Calculated properties

TlGeF5 in C2/c was studied in r2SCAN, where its distance to the next valence band equals 0.27 eV.
KClF6 in R-3, rhombohedral was studied in r2SCAN, where its distance to the next valence band equals 1.49 eV.